First-principles data

Al$_5$Cu$_3$Sr [Cmcm, no. 63] | r2SCAN meta-GGA | current spin polarization (I$_{maj}$ − I$_{min}$)/(I$_{maj}$ + I$_{min}$) 0.00 % | lowest intraband plasma frequency over all polarization directions 3.60 eV | intraband plasma frequency maximised over crystal directions 5.34 eV | ρλ product 17.7 10⁻¹⁶ Ω m² | best-axis ρλ product 12.6 10⁻¹⁶ Ω m² | ρλ along the worst axis 23.6 10⁻¹⁶ Ω m²